{"compound": "initially clean Ge(100)-p(2×2) (asymmetric dimers) with 0.8 O/nm² added", "system": "recoil ejection of GeO from the surface, kick along the outward normal to the group GeO as a whole with ligands that it shared with its neighbours, which has 2 Ge-Ge and 1 O-Ge bonds to the surface and whose Ge lies 0.07 Å below the highest atom, 1.28 nm² cell at 0 K", "method": "r²SCAN", "mean length of its Ge-Ge bonds to the surface (before the kick) [Å]": 2.59, "length of its O-Ge bond to the surface (before the kick) [Å]": 1.76, "Ge-O bond length within the group (before the kick) [Å]": 1.86, "total Bader charge of the group (before the kick) [e]": -0.53}